First-principles data

Compound, Space group, Method, Intraband plasma frequency [eV], √⟨v_F²⟩ [×10⁵ m/s], Bulk resistivity × electron mean free path [×10⁻¹⁶ Ω m²], Minimum plasma frequency [eV], Maximum plasma frequency [eV], Resistivity × MFP along the best axis [×10⁻¹⁶ Ω m²]
monoclinic Y2C2Se, "C2/c, No. 15", r2SCAN meta-GGA, 1.95, 3.17, 45.5, 1.06, 2.49, 31.0